DFT results

Within r2SCAN+U, NiVO4 (space group Cmcm) is found to have a ferromagnetic stabilization energy relative to the lowest competing magnetic order of 12 meV per magnetic atom. Within r²SCAN, Fe2NiIrPt (space group Cm) is found to have a ferromagnetic stabilization energy relative to the lowest competing magnetic order of 34 meV per magnetic atom. Within r2SCAN+U, FeScO2(OH)2 (space group Cc) is found to have a ferromagnetic stabilization energy relative to the lowest competing magnetic order of -89.8 meV per magnetic atom. Cs2Ag2CrS4 (space group Ibam) was studied in r2SCAN+rVV10, where its ferromagnetic stabilization energy relative to the lowest competing magnetic order equals -3 meV per magnetic atom.